Calculated properties

Task: estimate the r²SCAN result for Pa<sub>3</sub>Be<sub>2</sub>Si<sub>4</sub> in C2/m.
Answer: electronic DOS at the Fermi energy 0.80 per eV per atom

Task: estimate the r²SCAN result for ordered ScPtIn<sub>0.5</sub>Ga<sub>1.5</sub> in Cm.
Answer: electronic DOS at the Fermi energy 0.35 per eV per atom

Task: estimate the r²SCAN result for V<sub>3</sub>Rh<sub>7</sub> in C2/m.
Answer: electronic DOS at the Fermi energy 0.74 per eV per atom

Task: estimate the r²SCAN result for Rh2GeSb in P21/m.
Answer: electronic DOS at the Fermi energy 0.17 per eV per atom

Q: What does r²SCAN give for CaMgPtGa in Amm2?
A: The electronic DOS at the Fermi energy is 0.38 per eV per atom.

Task: estimate the r²SCAN result for Yb5Pt3 in P63/mcm.
Answer: electronic DOS at the Fermi energy 1.00 per eV per atom

Task: estimate the r²SCAN result for HfZr3Ge2 in Fmm2.
Answer: electronic DOS at the Fermi energy 0.46 per eV per atom

Q: What does r²SCAN give for TaNi2Pd in I4/mmm?
A: The electronic DOS at the Fermi energy is 0.35 per eV per atom.

Task: estimate the r²SCAN result for Hf<sub>2</sub>ZnGe<sub>4</sub> in Cmcm.
Answer: electronic DOS at the Fermi energy 0.20 per eV per atom

Q: What does r²SCAN give for Mg<sub>5</sub>In in Cm?
A: The electronic DOS at the Fermi energy is 0.36 per eV per atom.

Q: What does r²SCAN give for Ca<sub>2</sub>Au<sub>3</sub>Ga<sub>4</sub>Sn in P-4m2?
A: The electronic DOS at the Fermi energy is 0.34 per eV per atom.

Task: estimate the r²SCAN result for Er<sub>7</sub>Ni<sub>2</sub>Te<sub>2</sub> in Imm2.
Answer: electronic DOS at the Fermi energy 0.68 per eV per atom